gaseous Al(CH3)2Cp by PBE0-D3(BJ) -> dipole moment μ 0.93 D, HOMO eigenvalue -6.25 eV, computed HOMO-LUMO gap 5.89 eV, vibrational energy at 0 K 406.5 kJ/mol, standard molar entropy at 298 K 411 J/(mol K)
gaseous HfH(vinyl)3, name: hydridotrivinylhafnium by ωB97M-V without VV10//ωB97X-D3(BJ) -> μ 0.02 D
gaseous Ru(acac)3, name: tris(acetylacetonato)ruthenium by ωB97M-V without VV10//ωB97X-D3(BJ) -> μ 0.85 D
an isolated pair of neutral V and Sr atoms, lowest electronic state found, positive if the Sr end is positive by scalar-relativistic r²SCAN -> dipole at 2 Å internuclear separation 2.81 D, dipole at 2.2 Å internuclear separation 1.48 D, dipole at 2.4 Å internuclear separation 0.58 D, dipole at 2.6 Å internuclear separation 0.19 D
an isolated pair of neutral P and V atoms, lowest electronic state found, positive if the V end is positive by scalar-relativistic r²SCAN -> dipole at 0.15 Å internuclear separation -0.37 D, dipole at 0.2 Å internuclear separation -0.13 D, dipole at 0.25 Å internuclear separation -1.20 D, dipole at 0.3 Å internuclear separation 0.97 D, dipole at 0.35 Å internuclear separation 7.20 D, dipole at 0.4 Å internuclear separation 7.05 D
gaseous Ta(NEt)Et3 by PBE0-D3(BJ) -> dipole moment 0.73 D, HOMO energy, E_HOMO -6.67 eV, computed HOMO–LUMO gap 5.95 eV, zero-point vibrational correction 685.6 kJ/mol, standard molar entropy at 298 K 566 J/(mol K), harmonic frequency of the strongest IR band 1378 cm^-1
gaseous Cu2C4H6O4, the dimer of Cu(OAc), from the crystal with space group P21/m, 4 formula units per primitive cell by rev-vdW-DF2 (remark: a free molecule has an imaginary mode) -> dipole moment μ 0.00 D, lowest harmonic wavenumber 27 cm^-1
gaseous Rh(OMe)2, name: dimethoxorhodium by ωB97M-V without VV10//ωB97X-D3(BJ) -> μ 0.00 D
gaseous Cr(C2Me2)(CO)5, C2Me2: 2-butyne by PBE0-D3(BJ) -> dipole moment 4.49 D, HOMO energy, E_HOMO -6.38 eV, computed HOMO–LUMO gap 4.86 eV, zero-point vibrational correction 345.2 kJ/mol, standard molar entropy at 298 K 551 J/(mol K), harmonic frequency of the strongest IR band 2058 cm^-1
gaseous RuBr(CO)3, name: bromotricarbonylruthenium by ωB97M-V without VV10//ωB97X-D3(BJ) -> μ 3.25 D
gaseous Si(CF3)(OMe)3 by PBE0-D3(BJ) -> dipole moment 1.85 D, HOMO energy, E_HOMO -8.45 eV, computed HOMO–LUMO gap 8.31 eV, zero-point vibrational correction 376.8 kJ/mol, standard molar entropy at 298 K 501 J/(mol K), harmonic frequency of the strongest IR band 1164 cm^-1
gaseous TaCl2(NMe2)3 by PBE0-D3(BJ) -> dipole moment 5.45 D, HOMO energy, E_HOMO -6.58 eV, computed HOMO–LUMO gap 5.34 eV, zero-point vibrational correction 654.1 kJ/mol, standard molar entropy at 298 K 588 J/(mol K), harmonic frequency of the strongest IR band 989 cm^-1
pair of neutral Fe and Ta atoms in vacuum, μ < 0 if Ta is δ−, lowest-energy electronic solution found by scalar-relativistic r²SCAN -> dipole at 0.3 Å internuclear separation -0.16 D, dipole at 0.35 Å internuclear separation 0.99 D, dipole at 0.4 Å internuclear separation -0.36 D, dipole at 0.45 Å internuclear separation -1.50 D, dipole at 0.5 Å internuclear separation 0.02 D, dipole at 0.6 Å internuclear separation 4.45 D
gaseous Ru(PF3)5 by PBE0-D3(BJ) -> dipole moment μ 0.01 D, HOMO eigenvalue -7.50 eV, computed HOMO-LUMO gap 6.11 eV, vibrational energy at 0 K 143.1 kJ/mol, standard molar entropy at 298 K 707 J/(mol K)
gaseous In(OH)3, name: trihydroxoindium by ωB97M-V without VV10//ωB97X-D3(BJ) -> μ 0.01 D
gaseous HfCp2(NEtMe)2 by PBE0-D3(BJ) -> dipole moment 0.59 D, HOMO energy, E_HOMO -5.26 eV, computed HOMO–LUMO gap 4.93 eV, zero-point vibrational correction 1024.4 kJ/mol, standard molar entropy at 298 K 619 J/(mol K), harmonic frequency of the strongest IR band 2979 cm^-1